Rb vacancy in Rb2Li2SiO4 [P-1] (site 2i at 0.03 0.15 0.27) was studied in r2SCAN with HSE06 band edges (remark: further charges may be stable), where its zero-phonon line for electron capture in charge state 0 equals 4.27 eV, its d_FC (electron capture, initial charge state 0) equals 1.30 eV, its average phonon energy ⟨ħω⟩ for electron trapping at a defect of charge 0 equals 67 meV, its lower limit on the Huang–Rhys factor for electron capture by a center of charge 0 equals 19.4, its classical NMP barrier (e⁻ capture, initial charge state 0) equals 1.68 eV and its peak emission energy E_em for electron capture at charge 0 (if radiative) equals 2.96 eV.
A Sb(Sn) center in Cu₂CdSnSe₂S₂ [C2] (in the growth that favours it most) was studied in r2SCAN with HSE06 band edges, where its formation energy with the Fermi level at midgap equals 0.70 eV.
The copper–germanium anti-site defect pair in NdCu₂Ge₂ [I4/mmm] (charge: 0) was studied in r2SCAN, where its formation energy of a close antisite pair equals 1.51 eV.
Within r2SCAN+rVV10, P2Se3 [P21/c] is found to have an enthalpy of formation of -0.07 eV per atom.